Simulation summary

AuCuCs$_2$Br$_6$ in I4/mmm; DFT (PBEsol); elastic constant C13: 5.65 GPa; elastic constant C33: 29.78 GPa; elastic constant C44: 6.21 GPa; Poisson's ratio (Hill average): 0.274; longitudinal speed of sound in a polycrystal: 2.256 km/s; transverse speed of sound in a polycrystal: 1.259 km/s
ordered ZnSe$_{0.5}$Te$_{0.5}$ in R3m, biaxially strained by +3% in the (0001) plane; DFT (r2SCAN); energy relative to the unstrained cell: 15.02 meV/atom; mean in-plane stress, positive in tension: 3.104 GPa
CuAu$_3$ in Cmmm; DFT (r2SCAN); density: 16.73 g/cm³; mean distance to the nearest neighbour: 2.803 Å; lattice constant a: 5.606 Å; lattice constant b: 7.889 Å; lattice constant c: 2.938 Å; mean distance from the Cu site to its 12 nearest neighbours: 2.844 Å
Li2Tl2STe3 in C2; evGW@r²SCAN; computed band gap: 1.66 eV
ordered GeS$_{0.2}$Se$_{0.6}$Te$_{0.2}$ in R3m; PET-OMat-S (machine-learned potential); lowest optical phonon at the zone centre (negative if imaginary): 34.51 cm⁻¹
Ga$_2$BaO$_4$ in I4$_1$/a; HISS+SOC; elastic Debye temperature: 298.3 K
PtNi2Zn in I-4m2; DFT (r2SCAN) (remark: without LO-TO splitting); top optical phonon: 245 cm⁻¹
Ba$_2$SbZnN in P4/mmm; DFT (r2SCAN); density of states within about 0.2 eV of the Fermi level: 0.515 states/eV per atom